When a 2D form of Sb2Se2Te (+1.5% biaxial strain in its plane) is calculated with SCAN (remark: doubtful), the electron affinity (EA) is 4.61 eV.

We ran r2SCAN on a 2D form of TaSe2 and found that its work function φ is 5.52 eV.

We ran PBE on Cd2Bi (space group P63/mmc) and found that its atomic volume is 27.1 A^3/atom.

We ran MS2 on chalcopyrite CuGaTe2 (space group I-42d) and found that its calculated bandgap energy is 0.39 eV. In the lab, CuGaTe2 (I-42d) shows a band gap of 1.24 eV (chalcopyrite).

We ran PBEsol on MgPb (space group Pmma) (+3% biaxial strain in the (001) plane) and found that its DOS near EF (about ±0.2 eV) is 0.427 states/eV per atom and its average in-plane stress (tensile positive) is 1.053 GPa.

When a sheet of TaSnS4 (+1.5% uniaxial strain in its plane, at right angles to a shortest lattice vector) is calculated with PBEsol, the resulting in-plane strain in the transverse direction is -0.288 %.

When rock-salt HfC (space group Fm-3m) (+2% uniaxial strain along [001], other dimensions held) is calculated with PET-MAD-S 1.6 (machine-learned potential), the E_strained − E_unstrained is 7.234 meV/atom and the uniaxial stress (tension positive) is 8.903 GPa.

We ran PBEsol on InLi3S2 (space group Cmme) and found that its ΔHf is -0.71 eV atom⁻¹.

We ran PBE on BeAl2P2S (space group P-6m2) (on the lattice of BeSc2P2S) (remark: doubtful) and found that its harmonic average of the effective mass of holes over crystal directions is 0.426 m0.

When rock-salt PbSe (+0.8% biaxial strain in the (001) plane) is calculated with PBE, the calculated bandgap energy is 0.47 eV. Measurements on unstrained PbSe (Fm-3m) find a band gap of 0.28 eV (300 K).

We ran PET-OMat-S (machine-learned potential) on InAl2Sb2As (space group P3m1) and found that its atomic volume is 29.8 A^3/atom.

We ran LDA on CoCuIn (space group P3m1) (+1% biaxial strain in the (0001) plane) and found that its ε⊥ (normal to the (0001) plane) is -0.642 %.

When BaSrMoWO8 (space group I-4) is calculated with PBEsol, the harmonic average of the effective mass of holes over crystal directions is 2.738 m0.

We ran PBEsol on Fe2GeS2Se (space group Pc) (-1.6% uniaxial strain along [001]) and found that its cell length a is 5.692 Å, its b-axis length is 5.634 Å, its c-axis lattice parameter is 5.619 Å, its volumetric mass density is 6.500 g cm⁻³, its avg. NN distance rNN is 2.209 Å and its shortest bond length from S to its first coordination sphere is 2.116 Å.

When In5PAs4 (space group I-4) is calculated with PBE, the atomic volume is 29.2 A^3/atom.

We ran PBE on CaMgHf2P4 (space group P4/mmm) (+4.5% shear strain between [110] and [001]) and found that its DOS near EF (about ±0.2 eV) is 0.235 states/eV per atom, its E_strained − E_unstrained is 5.391 meV/atom and its shearing stress is 2.010 GPa.

When Ga5P2As2Sb (space group I-4m2) is calculated with GFN1-xTB (tight binding), the atomic volume is 24.3 A^3/atom.

We ran PBE on B32 LiIn and found that its DOS near EF (about ±0.2 eV) is 0.208 states/eV per atom and its Fermi-surface average of vF is 6.283 10⁵ m/s.

When Sb4S2TeSeI4 (space group Pm) is calculated with PBE+D3(BJ), the harmonic average of the effective mass of holes over crystal directions is 1.555 m0.

When cubic SrSnO3 (space group Pm-3m) is calculated with PBEsol, the longitudinal sound velocity vl (polycrystalline) is 6.686 km/s, the shear sound speed (polycrystalline) is 3.861 km/s and the Debye temperature (elastic) is 536.6 K.

When Hf2TiMoSi4 (space group Pmmm) is calculated with PBE, the DOS near EF (about ±0.2 eV) is 0.607 states/eV per atom.

When SnSi9 (space group I-4m2) (+0.5% uniaxial strain along [001]) is calculated with PBEsol, the cell length a is 3.912 Å, the c-axis lattice parameter is 27.89 Å, the volumetric mass density is 2.890 g cm⁻³, the avg. NN distance rNN is 2.385 Å, the shortest bond length from Si to its first coordination sphere is 2.362 Å and the maximum first-shell bond length around silicon is 2.538 Å.

When MgBe2As2 (space group P-3m1) is calculated with WC, the calculated bandgap energy is 0.39 eV.

When Ge3Si3N8 (space group Cc) is calculated with PBEsol, the shortest bond length from N to its first coordination sphere is 1.728 Å and the maximum first-shell bond length around nitrogen is 1.864 Å.